DFT results

marcasite FeTe2 (Pnnm), (010) surface, 9.4 Å film by RPBE (remark: doubtful) -> density of states at the Fermi level 0.833 states/eV per atom
NiCu (P4/nmm) by DFT (PBEsol) -> density of states at the Fermi level 1.292 states/eV per atom, mean Fermi velocity 2.258 10⁵ m/s, spin polarisation near the Fermi level -64.44 %, largest spin moment on one atom 0.385 μB
NbSSe (P6₃mc), ultrathin sheet, 3 layers by PBE+rVV10L -> density of states at the Fermi level 0.983 states/eV per atom
CdSiS₃ (P3m1), ultrathin sheet, 2 layers by r2SCAN+D3(BJ) -> density of states at the Fermi level 0.301 states/eV per atom
RuCo₂ (P-3m1), (0001) slab, 12.2 Å film by DFT-LDA (remark: not the ground state) -> density of states at the Fermi level 1.729 states/eV per atom, spin polarisation near the Fermi level -32.21 %, largest spin moment on one atom 1.331 μB
CoB (Pnma) by DFT (PBEsol) -> density of states at the Fermi level 0.101 states/eV per atom
HfN (P63/mmc) by DFT-LDA -> density of states at the Fermi level 0.269 states/eV per atom, mean Fermi velocity 4.907 10⁵ m/s
AlBP₂ (Cm), (010) slab, 8.3 Å film by WC -> density of states at the Fermi level 0.352 states/eV per atom
ordered MnGa₀.₅Al₀.₅ (Pmmm) by WC -> density of states at the Fermi level 0.514 states/eV per atom, spin polarisation near the Fermi level -32.25 %, largest spin moment on one atom 2.359 μB
LiAg₃ (P6₃/mmc), (10-10) slab, 9.8 Å film by r2SCAN meta-GGA (remark: doubtful) -> density of states at the Fermi level 0.275 states/eV per atom
Co₂NiSi₆ (I4/mmm), (100) slab, 5.6 Å film by DFT (PBEsol) -> density of states at the Fermi level 0.422 states/eV per atom
Ta₂NbGe₆ (C222), (001) slab, 6.7 Å film by DFT (PBEsol) -> density of states at the Fermi level 1.042 states/eV per atom
rock-salt TiN (Fm-3m), (110) slab, 8.9 Å film by r2SCAN meta-GGA -> density of states at the Fermi level 0.369 states/eV per atom
La₃PTe₂ (I4/mmm), (110) slab, 12.7 Å film by r2SCAN meta-GGA (remark: doubtful) -> density of states at the Fermi level 0.352 states/eV per atom
fcc Rh by DFT (PBEsol) -> density of states at the Fermi level 1.255 states/eV per atom, mean Fermi velocity 6.275 10⁵ m/s
PtNiGeSi (Pmn21), (100) surface, 10.7 Å film by WC -> density of states at the Fermi level 0.317 states/eV per atom